Simulation summary

Task: estimate the PET-MAD-S 1.6 (machine-learned potential) result for a MgSc5Pt4(101) slab [P4/mmm] (t_film = 9.8 Å).
Answer: E_surf 1.64 J m⁻²

Task: estimate the HSE03 result for the (010) surface of Au3In2Sn [P21/m] (7.7 Å film) (remark: doubtful: it includes the strain energy of another functional's geometry).
Answer: E_surf 0.57 J m⁻²

Task: estimate the PET-OMat-S (machine-learned potential) result for the (010) surface of Au5Zn2Al2 [C2/m] (6.5 Å film).
Answer: E_surf 0.63 J m⁻²

Task: estimate the DFT-r2SCAN result for a ZrInAl2(100) slab [I-4m2] (t_film = 6.0 Å).
Answer: E_surf 1.65 J m⁻²

Task: estimate the HSE12 result for a BaAu2(110) slab [I4_1/amd] (t_film = 9.4 Å) (remark: doubtful: it includes the strain energy of another functional's geometry).
Answer: E_surf 0.45 J m⁻²

Q: What does DFT-HSE06 give for a MgPbSSe(11-20) slab [P-6m2] (t_film = 6.0 Å)?
A: The E_surf is 0.50 J m⁻².

Q: What does WC give for a Sr2ZnGeN(010) slab [P2_1/m] (t_film = 9.4 Å) (remark: doubtful: it includes the strain energy of another functional's geometry)?
A: The E_surf is 0.93 J m⁻².

Q: What does HSE03 give for a Sr2NiCu3Si2(11-20) slab [P3m1] (t_film = 6.1 Å) (remark: doubtful: it includes the strain energy of another functional's geometry)?
A: The E_surf is 1.09 J m⁻².